DFT results

## perovskite-type SrTiO3, (111) film clamped to the lattice of SrMoO3, space group Cc, pseudocubic axes a ≤ b ≤ c
GGA-PBEsol results
remark: the same calculation in r2SCAN+rVV10 missed its lab check; functionals give different space groups; the cell is polar, so this may be a frozen ferroelectric's response; r2SCAN+rVV10 missed a lab check of how strain shifts anatase's soft mode; omits the quantum motion that keeps real SrTiO3 non-polar
soft-mode frequency along c: 38 cm-1
soft-mode share of the ionic permittivity along a: 0.27
soft-mode share of the ionic permittivity along b: 0.43
soft-mode share of the ionic permittivity along c: 0.43